Simulation summary

WMoSe₂S₂ [P6̄m2, hexagonal] (periodic 2/2 multilayer) was studied in SevenNet-0+D3(BJ) (machine-learned potential), where its incompressibility equals 59 GPa.